DFT results

[LDA] ordered K2CuAs0.5Sb0.5 (Amm2, #38) (remark: doubtful: it includes the strain energy of another functional's geometry): energy of formation = -0.30 eV per atom
[PBEsol] PbSnSTe (P21/m, #11): energy of formation = -0.40 eV per atom
[r2SCAN+D3(BJ)] C3H3BrN2O3 (P21/m): energy of formation = -0.12 eV per atom
[PBEsol] Al2SSe2 (Immm): energy of formation = -0.81 eV per atom
[PBEsol] CoPt2Al2 (Imm2): energy of formation = -0.51 eV per atom
[r2SCAN+rVV10] KFe2S2 (I4/mmm): energy of formation = -0.64 eV per atom
[LDA] BeHg2SSe2 (Cmc21, #36) (remark: doubtful: it includes the strain energy of another functional's geometry): energy of formation = -0.46 eV per atom
[SevenNet-0 (machine-learned potential)] SrIn4Ge3 (P4/mmm, #123): energy of formation = -0.16 eV per atom